Calculated properties

compound  space group  case  method  result  measured
ScIr3B2  P-62m  -  DFT (PBE)  mass per unit volume 13.67 g/cm3; energy relative to competing phases -4 meV per atom; E$_{coh}$ 7.06 eV per atom; density of states at the Fermi level 0.30 per eV per atom  -
Lu$_3$Zn$_3$Ge$_2$TaO$_{14}$  P321  -  hybrid DFT (HSE06)  calculated E$_{gap}$ 5.10 eV  -
Cs2UO4  I4/mmm  gap: HSE06, wavelength: 589, thickness: 500  PBE with spin-orbit coupling, by independent particles and with the shift to HSE06's gap  independent-particle electronic dielectric constant ε$_∞$ with SOC 3.76  -
KTa(AsO4)2  P-3m1  -  DFT (r2SCAN)  mass per unit volume 4.41 g/cm3; energy relative to competing phases 20 meV per atom; E$_{coh}$ 5.08 eV per atom  -
V$_3$SnN$_3$  R$\bar{3}$c  -  DFT (r2SCAN)  magnetization M 0.00 μ_B/atom  -
cesium niobate (CsNbO$_3$)  P4mm  -  DFT (r2SCAN)  bulk modulus B$_0$ 71 GPa  -
AuCa$_2$N  Cmcm  -  DFT (PBE)  magnetization M 0.00 μ_B/atom  -
tin diselenide (SnSe$_2$)  I$\bar{4}$2d  -  hybrid DFT (HSE06)  calculated minimum direct band gap 2.33 eV; mass per unit volume 4.56 g/cm3; energy relative to competing phases 19 meV per atom  SnSe2 (CdI2 type, P-3m1): smallest direct gap = 1.97 eV (single crystal, 77 K, allowed direct transitions, optical absorption edge); SnSe2 (trigonal, P-3m1): density = 6.01 g/cm³
(C2N2SCl2)(Cl2)  P21/m  -  r2SCAN+D4  volume 22.0 Å³/atom  -
V$_2$TiCl$_6$  P$\bar{3}$1c  -  r2SCAN+U+rVV10  formation energy per atom -1.65 eV per atom  -
Cu$_4$Rb$_4$S$_5$  Cmmm  -  DFT (r2SCAN)  mass per unit volume 3.92 g/cm3; energy relative to competing phases 42 meV per atom; E$_{coh}$ 3.36 eV per atom; density of states at the Fermi level 0.51 per eV per atom  -
rubidium ferrite (RbFeO$_2$)  I$\bar{4}$2d  -  r2SCAN linear response, Monte Carlo  linear-response Néel temperature T$_N$ 1024 K  -
Bi$_2$PtK$_2$  Cmcm  -  r2SCANh  magnetization M 0.00 μ_B/atom  -
InAgRb$_2$Br$_6$  I4/m  -  r2SCAN+rVV10  volume 31.7 Å³/atom  -
β-Mg2P2O7  C2/m  -  DD-r2SCANH  calculated E$_{gap}$ 9.91 eV  -
TiZrLi$_2$O$_4$  I$\bar{4}$m2  -  DFT (r2SCAN)  site magnetic moment (max.) 0.84 μB; magnetization 0.00 T; absolute spin polarisation at the Fermi level 0.0 %; energetic preference for ferromagnetism over the lowest-lying alternative ordering -155 meV per magnetic atom  -